Computed values

1. NaLi$_7$O$_4$ (Imm2): DFT-r2SCAN (remark: doubtful: the cell and its end members may not have kept one structure) energy of mixing from Li2O and Na2O in the P42/mnm structure 29.70 meV/atom